Calculated properties

Task: estimate the ωB97X-D3(BJ) result for gaseous Sb(SiH3)2 (name: bis(silyl)antimony).
Answer: Sb-Si distance (center to ligand) 2.527 Å and Si-Sb-Si angle 86 degrees

Task: estimate the r2SCAN result for interstitial H paired with Ru substituting for Al in Al (No. 225) (108-site supercell, 1.72 Å apart, sharing no host neighbours, H beside 3 Al).
Answer: shortest H-Al distance 1.88 Å